DFT results

formula & space group & system & experimental value & functional & remark & result \\
\hline
D022 TaPd3 & I4/mmm & Sn substituting for Pd (site 2 of 2), 1 in 27 & - & PBEsol & - & substitutional energy 1.12 eV \\
OZr3 & - & (11-20) thin film, about 11 Å thick, with Hf for the outermost Zr & - & PBEsol & - & WF 3.49 eV \\
MgZrTa2O8 & P2 & P substituting for O (site 2 of 4), 1 in 16 & - & optB88-vdW & doubtful & calculated width of the largest electronic gap close to E_F 0.936 eV \\
Al2As6In5P & Imm2 & neutral H interstitial (H_{i}), 28-atom cell, from the pure elements & - & r²SCAN+rVV10 & doubtful: it includes the strain energy of another functional's geometry & formation energy 1.92 eV \\
(11-20)-oriented FrScSe2 surface & P6_3/mmc & 8.0 Å film & - & PBEsol & - & calculated E_g 1.75 eV \\
(0 0 1)-oriented NaCl-type strontium sulfide surface & - & 17.9 Å film & bulk SrS (Fm-3m): band gap 4.1 eV (298 K) & AM05 & - & calculated E_g 2.52 eV \\
(0001)-oriented CoFe4 surface & P-3m1 & 19.2 Å film & - & HSE06 & - & calculated E_g 0.00 eV \\
MoNb2TaW12 & Fmmm & - & - & HSE12s & - & calculated E_g 0.00 eV \\
(1 0 0)-oriented Ba2Bi2In3 surface & C2/m & 11.5 Å film & - & PBEsol & - & avg. NN distance r_NN 3.167 Å; film thickness t from the outermost nuclear positions 9.575 Å; shortest interatomic distance d_min 2.952 Å \\
B6Ni3Y2 & Cmmm & - & - & MS-PBEl & - & DOS within ~0.4 eV of E_F 0.367 states/eV per atom \\
(1 0 0)-oriented AcAsOZn surface & P4/nmm & 6.2 Å film & - & HSE06 & - & electron affinity 2.56 eV \\
(1 0 0)-oriented GdLiO2 surface & Pnma & 11.3 Å film & - & PBEsol & - & max. atomic spin moment m_s 6.774 μ_B \\